We ran DFT (LDA) on the N_C defect in Zr2CSn MAX phase [#194] (1/8 substitution) and found that its N(E) within ~0.4 eV of E_F is 0.401 states/eV per atom.
We ran DFT-PBE on NbMo2CN2 [#187] and found that its N(E) within ~0.4 eV of E_F is 0.269 states/eV per atom.
We ran PW91 on a freestanding sheet of Ti2Sn2S4Te3Se and found that its N(E) within ~0.4 eV of E_F is 0.367 states/eV per atom.
We ran DFT-PBEsol on Ru substituting for Co (next to 4 Co, 4 Mo and 4 Rh) in TiMoRh3Co3 [P4mm] (1 in 12) and found that its N(E) within ~0.4 eV of E_F is 0.872 states/eV per atom.
When rock-salt HfN is calculated with revPBE, the N(E) within ~0.4 eV of E_F is 0.311 states/eV per atom.
We ran rev-vdW-DF2 on La3Pt3In2Ga [#38] and found that its N(E) within ~0.4 eV of E_F is 0.639 states/eV per atom.
When the Re_Mo defect in C11b MoGe2 (1/9 substitution) is calculated with DFT-PBE, the N(E) within ~0.4 eV of E_F is 0.263 states/eV per atom.
We ran DFT-PBEsol on the neutral V_In defect (4-fold site) in In3Te4 [#227] (periodic cell with 28 atoms) (remark: doubtful) and found that its N(E) within ~0.4 eV of E_F is 0.173 states/eV per atom.
We ran DFT (r2SCAN) on the Ti_Hf defect in HfZr3CN3 [#47] (1/4 substitution) and found that its N(E) within ~0.4 eV of E_F is 0.306 states/eV per atom.
When L12 YAl3 [#221] is calculated with DFT (r2SCAN), the N(E) within ~0.4 eV of E_F is 0.293 states/eV per atom.
We ran DFT (r2SCAN) on O substituting for N (site 1 of 2) in Hf4CN3 [R-3m] (1 in 12) and found that its N(E) within ~0.4 eV of E_F is 0.239 states/eV per atom.
We ran LAK on ZrWSi [#189] and found that its N(E) within ~0.4 eV of E_F is 0.787 states/eV per atom.
We ran GFN1-xTB (tight binding) on Nb2WMoS8 [#156] and found that its N(E) within ~0.4 eV of E_F is 0.477 states/eV per atom.
When the Al_Ge defect in GeSb2Te4 [#166] (1/4 substitution) is calculated with DFT-PBE, the N(E) within ~0.4 eV of E_F is 0.447 states/eV per atom.
We ran DFT (r2SCAN) on A15 Mo3Os [#223] and found that its N(E) within ~0.4 eV of E_F is 0.925 states/eV per atom.
When the O_N defect (next to 3 Hf and 3 Zr) in HfZr2N3 [#164] (1/12 substitution) is calculated with DFT-PBEsol, the N(E) within ~0.4 eV of E_F is 0.312 states/eV per atom.